Calculated properties

Q: What does vdW-DF-C09 give for HfTiVS6 (space group P3m1)?
A: The largest spin moment on one atom is 1.073 μB.

Task: estimate the PET-OMat-S (machine-learned potential) result for Ba₃AsClBr₂ (space group P4/mmm, #123).
Answer: bulk modulus 25 GPa

Q: What does HSE06 give for InGa₆N₄As₃ (space group R3m, #160)?
A: The density of states within about 0.4 eV of the Fermi level is 0.071 states/eV per atom.

Task: estimate the r2SCAN result for Mg₄Ge₃Se₅Te₂ (space group R3m, #160) (-1% biaxial strain parallel to (0001)).
Answer: calculated smallest direct gap 1.219 eV

Q: What does r2SCAN give for Ti₂SnN (space group P6₃/mmc, #194) (+2% biaxial strain parallel to (0001))?
A: The calculated band gap is 0.00 eV.

Q: What does r2SCAN give for Ni2Ag2Cu3Al3 (space group Cm) (at 12 GPa)?
A: The density of states within about 0.2 eV of the Fermi level is 0.350 states/eV per atom.

Q: What does HSE06+D3(BJ) give for CBrN (space group I4mm, #107)?
A: The calculated band gap is 6.28 eV.

Q: What does r2SCAN give for ScRe₅ (space group C2/m, #12)?
A: The elastic Debye temperature is 361.5 K.

Task: estimate the r2SCAN result for W3Mo2 (space group Fmmm) (+0.75% uniaxial strain along [001]).
Answer: longest distance from W to its first shell of neighbours 2.751 Å and mean transverse strain -0.224 %

Task: estimate the HISS result for Cr8N (space group P42/mnm).
Answer: volume 10.5 Å³/atom

Task: estimate the PBEsol result for Y₅NiSe₄ (space group I4/m, #87) (+2.4% biaxial strain parallel to (001)).
Answer: volume 23.7 Å³/atom

Q: What does PET-MAD-S 1.6 (machine-learned potential) give for InAl₃N₂P₂ (space group P3m1, #156)?
A: The lowest optical phonon at the zone centre (negative if imaginary) is 82.88 cm⁻¹.

Q: What does HSEsol give for C5Cl3MnO5Sn (space group P21/c)?
A: The calculated band gap is 4.65 eV.

Task: estimate the G0W0+BSE result for barium lithium orthosilicate (space group I4̄2m, #121) (+1% biaxial strain parallel to (100)).
Answer: reflectance at 589 nm 8.029 % and refractive index at 589 nm 1.791

Task: estimate the r2SCAN result for Tl₂AsBi (space group I4̄2d, #122) (-1.2% biaxial strain parallel to (110)).
Answer: density of states within about 0.2 eV of the Fermi level 0.126 states/eV per atom, energy relative to the unstrained cell 2.113 meV/atom and mean in-plane stress, positive in tension -0.769 GPa

Task: estimate the r2SCAN result for Zr₂Ir₂GaAl (space group P6̄m2, #187).
Answer: lattice constant a 4.383 Å, density 10.76 g/cm³ and mean distance to the nearest neighbour 2.672 Å

Q: What does r2SCAN give for 4H-germanium (remark: without LO-TO splitting)?
A: The top optical phonon is 297 cm-1.
In experiments on Ge (diamond type, Fd-3m), the highest zone-centre phonon is 301 cm⁻¹ (Raman scattering).

Task: estimate the HSE06 result for In₃Ga₄P₆As (space group Cm, #8) (under biaxial strain of -2.25% in the (100) plane, other dimensions fixed).
Answer: calculated smallest direct gap 2.050 eV

Q: What does PBEsol+D3 give for Cd3Hg3Se5Te (space group P3m1) (remark: doubtful: it includes the strain energy of another functional's geometry)?
A: The energy of formation is -0.32 eV/atom.

Q: What does PBEsol give for Fe₂As₂N₃Br₃ (space group P1, #1)?
A: The largest spin moment on one atom is 2.791 μB.

Q: What does PBEsol give for YSc₂Al₂N₅ (space group R3m, #160) (-2% biaxial strain parallel to (0001))?
A: The volume is 10.3 Å³/atom.

Task: estimate the HSE06 result for LuAlTa2N4O2 (space group Fmm2).
Answer: calculated smallest direct gap 0.497 eV, hole mass (harmonic mean over directions) 0.985 m_e and median energy of the optical transitions 5.747 eV

Task: estimate the SCAN+rVV10 result for Cu₃AgIn₅ (space group I4̄m2, #119).
Answer: reflectance at 589 nm 71.21 %, refractive index at 589 nm 1.953, extinction coefficient at 589 nm 4.291, refractive index at 193 nm 0.665 and extinction coefficient at 193 nm 1.721

Q: What does r2SCAN give for vanadium(IV) oxide(R) (+2.4% axial strain along [110] at fixed cross-section)?
A: The calculated band gap is 0.00 eV.
When unstrained VO2 (monoclinic) is measured, the band gap is 0.7 eV (semiconducting phase below 68 C).